| crystal | symmetry | system | functional | remark | spin-up minus spin-down electron count in the atom's Voronoi cell [electrons] | PAW-sphere s spin population of the atom [electrons] | d contribution to the site's PAW-sphere spin magnetisation [electrons] |
|---|---|---|---|---|---|---|---|
| ordered Hf0.5Zr0.5O2 | Pc | hafnium-site lanthanum complexed with hafnium-site titanium, polar orthorhombic phase, Hf and Zr in alternate (001) planes, charge 0, spin 1/2, about C1 symmetry, nucleus: Zr with 7 O at 2.03 to 2.24 Å, 3.21 Å from the atom with the most spin | HSE06 | a lower, rearranged state exists | -0.005 | -0.001 | -0.003 |